DFT results

DFT-PBEsol predicts that InY3P4 (space group Pm-3m, no. 221) has a bulk modulus B0 of 86 GPa.
rigid-ion Morse (force field) predicts that MgZnAl4O8 (space group F-43m) (remark: without LO-TO splitting) has a highest optical phonon frequency at Γ of 951 cm-1.